First-principles data

formula & symmetry & system & method & remark & total energy with respect to the R3 configuration with 100% unlike-atom pairs [meV atom⁻¹] \\
\hline
YMg$_{2}$AsO$_{6}$ & R3, rhombohedral & ordering with R3 symmetry, 54% of pairs unlike & r²SCAN & - & -36.57 \\
Al2PbZrO6 & R3 & R3 order with 50% unlike pairs & r²SCAN & - & 64.17 \\
NbLu$_{2}$NaO$_{6}$ & R3, rhombohedral & ordering with R3 symmetry, 12% of pairs unlike & B3PW91 & doubtful: it includes the strain energy of another functional's geometry & 136.4 \\
ZnSnGe$_{2}$O$_{6}$ & R3, rhombohedral & ordering with R3 symmetry, 29% of pairs unlike & GAM & doubtful: it includes the strain energy of another functional's geometry & -64.36 \\
ordered Na$_{0.5}$Li$_{0.5}$TaO$_{3}$ & R3, rhombohedral & ordering with R3 symmetry, 23% of pairs unlike & HSE06 & - & 199.9 \\
RhCo$_{2}$PdO$_{6}$ & R3, rhombohedral & ordering with R3 symmetry, 25% of pairs unlike & r²SCAN & doubtful: it includes the strain energy of another functional's geometry & -4.712 \\
SnAl$_{2}$ZnO$_{6}$ & R3, rhombohedral & ordering with R3 symmetry, 77% of pairs unlike & WC & doubtful: it includes the strain energy of another functional's geometry & 13.30 \\
Mg2RuFeO6 & R3 & R3 order with 23% unlike pairs & HSE06 & doubtful: it includes the strain energy of another functional's geometry & -76.17 \\
In$_{2}$ScKBr$_{6}$ & R3, rhombohedral & ordering with R3 symmetry, 70% of pairs unlike & HSE06 & doubtful: a label or description may not fit the structure that was computed & 0.760 \\
Cr$_{2}$MnGeS$_{6}$ & R3, rhombohedral & ordering with R3 symmetry, 25% of pairs unlike & r²SCAN-L & doubtful: it includes the strain energy of another functional's geometry & -6.923 \\
BiSc$_{2}$LiO$_{6}$ & R3, rhombohedral & ordering with R3 symmetry, 25% of pairs unlike & r²SCAN & - & -15.37 \\
AlCr$_{2}$YO$_{6}$ & R3, rhombohedral & ordering with R3 symmetry, 62% of pairs unlike & PET-OMat-S+D3(BJ) (machine-learned potential) & not the ground state & 1.004 \\